Calculated properties

| crystal | case | theory | remark | segregation energy from a substitutional site in bulk W (negative if bound) (most stable site) [eV] |
|---|---|---|---|---|
| Mo-doped Σ5 (210)[001] symmetric tilt grain boundary of bcc W | 0.90 nm² per solute atom | RPBE | the same calculation in r2SCAN missed its lab check | -0.20 |